DFT results

PBE+U predicts that Cs$_{2}$MnCo$_{2}$O$_{4}$ in Cc has a length of lattice vector a of 16.03 angstrom, a unit-cell parameter b of 6.719 angstrom, a c of 6.027 angstrom and a β angle of the conventional unit cell of 101.4 °. DFT (PBEsol) gives MnCo$_{3}$PbGa$_{3}$ in R3 (biaxial ε$_{∥}$ = -2%, (0001) plane) a length of lattice vector a of 6.623 angstrom, a c of 8.607 angstrom, a mass per unit volume of 9.876 g cm⁻³, a mean nearest-neighbor separation of 2.420 angstrom, a min. Pb–1NN distance of 2.589 angstrom and a maximum distance from Pb to its first-shell neighbors of 3.051 angstrom. DFT (PBE) predicts that TbPtNiSi$_{2}$ in P4/nmm has a length of lattice vector a of 4.043 angstrom and a c of 9.733 angstrom. DFT (PBE) predicts that Ho$_{2}$Zr$_{7}$Co$_{2}$Ge$_{4}$ in P4/mbm has a length of lattice vector a of 12.63 angstrom and a c of 3.788 angstrom. PBE+D3(BJ) gives TiSn$_{3}$S$_{3}$Se$_{5}$ in P3m1 (biaxial ε$_{∥}$ = +1%, (0001) plane) a length of lattice vector a of 3.744 angstrom, a c of 23.37 angstrom, a mass per unit volume of 5.239 g cm⁻³, a mean nearest-neighbor separation of 2.626 angstrom, a min. Sn–1NN distance of 2.608 angstrom and a maximum distance from Sn to its first-shell neighbors of 2.703 angstrom. DFT (PBEsol) predicts that W$_{4}$Mo$_{3}$ in C2/m has a length of lattice vector a of 9.446 angstrom, a unit-cell parameter b of 4.444 angstrom, a c of 5.219 angstrom, a mass per unit volume of 15.59 g cm⁻³, a mean nearest-neighbor separation of 2.722 angstrom and a β angle of the conventional unit cell of 95.69 °. DFT (PBE) gives hexagonal nickel antimonide (biaxial ε$_{∥}$ = +1.5%, (0001) plane) a length of lattice vector a of 4.029 angstrom, a c of 5.097 angstrom, a mass per unit volume of 8.365 g cm⁻³, a mean nearest-neighbor separation of 2.600 angstrom, a min. Sb–1NN distance of 2.652 angstrom and a maximum distance from Sb to its first-shell neighbors of 2.652 angstrom. In the lab, unstrained NiSb (NiAs type, P63/mmc) shows a = 3.942, c = 5.155 Å. In the lab, unstrained NiSb (breithauptite, P63/mmc) shows a density of 8.639 g/cm³ (X-ray density). DFT (PBEsol) gives In4PSb3 in Cm (+2.4% biaxial strain in the (010) plane) a length of lattice vector a of 15.26 angstrom, a unit-cell parameter b of 4.426 angstrom, a c of 7.978 angstrom, a mass per unit volume of 5.355 g cm⁻³, a mean nearest-neighbor separation of 2.716 angstrom and a min. In–1NN distance of 2.596 angstrom.